DFT results

Within DFT-r2SCAN, the (110) surface of La3Cu3Sb4 (space group I-43d, #220) is found to have an E_surf of 1.05 J m-2.
Within DFT-r2SCAN, the (112) surface of TlSe2 (space group I4/mcm, #140) is found to have an E_surf of 0.14 J m-2.
The (101) surface of ZrAs2O7 (space group P2_1, #4) was studied in DFT-r2SCAN, where its E_surf equals 1.02 J m-2.
Within r2SCAN+rVV10, the (121) surface of Na2MgCl4 (space group Imma) is found to have an E_surf of 0.33 J m-2.
The (010) surface of La2SnO2S3 (space group Pnma, #62) was studied in r2SCAN+rVV10, where its E_surf equals 1.01 J m-2.
The (100) surface of HgSn4Se4 (space group C2/m, #12) was studied in r2SCAN+rVV10, where its E_surf equals 0.22 J m-2.
Within DFT-r2SCAN, the (310) surface of Nb10ZnAl4 (space group P4_2/mnm, #136) is found to have an E_surf of 2.39 J m-2.
The (001) surface of Na2LaInPb4 (space group I4/mmm) was studied in r2SCAN+rVV10, where its E_surf equals 0.54 J m-2.
Within DFT-r2SCAN, the (001) surface of Zr5Pt2In4 (space group Pnma) is found to have an E_surf of 1.55 J m-2.
Within DFT-r2SCAN, the (21-31) surface of Ni13Pd3B (space group R-3m, #166) is found to have an E_surf of 2.12 J m-2.
The (110) surface of Cu2Ti3Ta2O13 (space group C2/c, #15) was studied in r2SCAN+U (remark: may be polar), where its E_surf equals 1.27 J m-2.
The (11-20) surface of Co3Al2Si (space group P-3m1, #164) was studied in DFT-r2SCAN, where its E_surf equals 2.09 J m-2.
The (001) surface of PbHgCd4O4(BO3)2 (space group Pnma) was studied in DFT-r2SCAN, where its E_surf equals 0.79 J m-2.
Within DFT-r2SCAN, the (331) surface of zincblende AlN (remark: may be polar) is found to have an E_surf of 3.33 J m-2.
The (100) surface of Nb2MoO8 (space group P1, #1) was studied in DFT-r2SCAN, where its E_surf equals 0.72 J m-2.
The (010) surface of K3NaSn2S6 (space group C2/m, #12) was studied in r2SCAN+rVV10, where its E_surf equals 0.42 J m-2.
The (10-14) surface of LaY2Pt9 (space group R-3m) was studied in DFT-r2SCAN, where its E_surf equals 1.65 J m-2.
Within DFT-r2SCAN, the (311) surface of BaSrPdTiO6 (space group F-43m, #216) is found to have an E_surf of 1.40 J m-2.
The (0001) surface of ZnMoN2 (space group P63/mmc) was studied in DFT-r2SCAN (remark: may be polar), where its E_surf equals 2.26 J m-2.
The (120) surface of K3Ta4N8 (space group P-4, #81) was studied in DFT-r2SCAN, where its E_surf equals 1.29 J m-2.
The (111) surface of CrB-type MoB was studied in DFT-r2SCAN, where its E_surf equals 2.63 J m-2.
The (221) surface of Li3CuO3 (space group P4_2/mnm, #136) was studied in r2SCAN+rVV10 (remark: perhaps lowered by a distortion), where its E_surf equals 0.07 J m-2.
Within DFT-r2SCAN, the (10-1) surface of WO3 (space group Pbcm, #57) is found to have an E_surf of 0.94 J m-2.
The (01-15) surface of La2Al2Si2As (space group R-3m, #166) was studied in r2SCAN+rVV10, where its E_surf equals 0.87 J m-2.
The (103) surface of In2WO4 (space group P2_12_12_1, #19) was studied in r2SCAN+rVV10 (remark: perhaps lowered by a distortion), where its E_surf equals 0.41 J m-2.
The (110) surface of LiSr23Zr4O32 (space group Cm, #8) was studied in DFT-r2SCAN, where its E_surf equals 0.62 J m-2.
Within DFT-r2SCAN, the (011) surface of TlAg16Ga7B8O32 (space group P1, #1) is found to have an E_surf of 0.51 J m-2.
The (10-13) surface of 1T-MoS2 (space group P-3m1) was studied in r2SCAN+D4 (remark: perhaps lowered by a distortion), where its E_surf equals 0.24 J m-2.
Within DFT-r2SCAN, the (102) surface of Ta2C (space group Pbcn, #60) is found to have an E_surf of 3.17 J m-2.
The (100) surface of Sc3Ni6Si2 (space group Im-3m, #229) (no spin) was studied in DFT-r2SCAN, where its E_surf equals 2.05 J m-2.
The (11-2) surface of TlCaF5·H2O (space group Cm, #8) was studied in r2SCAN+rVV10, where its E_surf equals 0.53 J m-2.
Within r2SCAN+rVV10, the (01-12) surface of Pt2AgCd (space group R-3m, #166) is found to have an E_surf of 1.34 J m-2.